| Formula | System | Method | Remark | Average reaction energy per molecule [eV] | Reaction energy for re-adsorption of the most weakly bound molecule [eV] |
|---|---|---|---|---|---|
| amorphous SiO2 with 4.1 OH per nm² | full inhibitor layer of octylphosphonic acid (bound by OctPO3H2 + OH* → PC8H18O3* + H2O), 1.45 nm² cell, 4.1 molecules per nm² | rev-vdW-DF2//r2SCAN+rVV10 | r2SCAN+rVV10 missed its lab check on layers' densities and losses; one patch of a glass that a learned potential made; the slab has a lower form | -0.74 | -0.72 |
| a-Al₂O₃ slab with 7.2 surface OH per nm² | full inhibitor layer of bis(dimethylamino)dimethylsilane (bound by SiMe2(NMe2)2 + H* → SiC4H12N* + C2H7N), A = 1.11 nm², θ = 1.8 molecules nm⁻² | r2SCAN+rVV10 | this method missed its lab check on layers' densities and losses; one patch of a glass that a learned potential made; the full layer is bonded otherwise than a lone molecule; the slab has a lower form | -1.32 | -1.27 |
| a-HfO₂ slab with 6.7 surface OH per nm² | full inhibitor layer of benzenethiol (bound by PhSH + OH* → C6H5S* + H2O), A = 1.19 nm², θ = 4.2 molecules nm⁻² | rev-vdW-DF2//r2SCAN+rVV10 | r2SCAN+rVV10 missed its lab check on layers' densities and losses; one patch of a glass that a learned potential made; the full layer is unfavourable at 200 °C and 100 Pa | 0.04 | 0.38 |
| bare tungsten(110) | full inhibitor layer of butylamine (bound by BuNH2 → C4H10N* + ½ H2), A = 1.48 nm², θ = 6.1 molecules nm⁻² | RPBE//r2SCAN+rVV10 | r2SCAN+rVV10 missed its lab check on layers' densities and losses; this form may be reached only by further steps | 0.01 | 1.19 |
| bare copper(111) | full inhibitor layer of pentanenitrile (bound by BuCN → C5H8N* + ½ H2), A = 1.48 nm², θ = 6.1 molecules nm⁻² | rev-vdW-DF2//r2SCAN+rVV10 | r2SCAN+rVV10 missed its lab check on layers' densities and losses; the full layer is unfavourable at 200 °C and 100 Pa; this layer may not form | 0.23 | 0.09 |
| bare molybdenum(110) | full inhibitor layer of ethanethiol (bound by EtSH → C2H5S* + ½ H2), A = 1.54 nm², θ = 5.9 molecules nm⁻² | r2SCAN+rVV10 | this method missed its lab check on layers' densities and losses | -2.56 | -2.02 |
| bare Ru(0001) | full inhibitor layer of trichloro(propyl)silane (bound by Si(nPr)Cl3 → SiC3H7Cl* + 2 Cl*), 1.57 nm² cell, 1.3 molecules per nm² | rev-vdW-DF2//r2SCAN+rVV10 | r2SCAN+rVV10 missed its lab check on layers' densities and losses; the first product reacted further | -3.75 | -3.74 |
| NH₂/NH-terminated amorphous Si₃N₄ (4.3 NH₂/nm², 4.3 NH/nm²) | full inhibitor layer of hexanethiol (bound by HexSH → C6H13S* + H*, opening a bond of the surface), A = 1.16 nm², θ = 2.6 molecules nm⁻² | rev-vdW-DF2//r2SCAN+rVV10 | r2SCAN+rVV10 missed its lab check on layers' densities and losses; one patch of a glass that a learned potential made; sensitive to the site; the slab has a lower form; this layer may not form | -1.03 | -0.63 |
| clean TiN(100) | full inhibitor layer of trimethoxy(phenyl)silane (bound by SiPh(OMe)3 → SiC8H11O2* + CH3O*), A = 1.78 nm², θ = 1.1 molecules nm⁻² | r2SCAN+rVV10 | this method missed its lab check on layers' densities and losses; the full layer's count is a toss-up | -2.18 | -2.31 |
| Cu2O(100) with 5.6 bridging OH per nm² (a model of copper's native oxide) | full inhibitor layer of acetic acid (bound by AcOH + OH* → C2H3O2* + H2O), 1.43 nm² cell, 5.6 molecules per nm² | rev-vdW-DF2//r2SCAN+rVV10 | r2SCAN+rVV10 missed its lab check on layers' densities and losses | -0.16 | 0.01 |